Computed values

## wurtzite AlN, Ta at the Al position (Ta_Al), charge -1, spin 3/2, about Cs symmetry, nucleus: Al with 4 N at 1.85 to 1.91 Å, 5.25 Å from the atom with the most spin
DD-PBE0 on HSE06 geometries results
remark: sensitive to the k-mesh; the isotropic part lacks core polarization
a_iso(²⁷Al): 15.4 MHz
axial part b of the aluminum-27 hyperfine interaction (A∥ = A_iso + 2b): 0.70 MHz

## α-Al2O3, pair made of Hf at the Al position and Ca at the Al position (Hf_Al–Ca_Al), charge -1, spin 1/2, about C3 symmetry, nucleus: Al with 6 O at 1.85 to 1.98 Å, 5.12 Å from the atom with the most spin, mean of 3 alike
HSE06 results
remark: the isotropic part lacks core polarization
a_iso(²⁷Al): 1.81 MHz
axial part b of the aluminum-27 hyperfine interaction (A∥ = A_iso + 2b): 0.20 MHz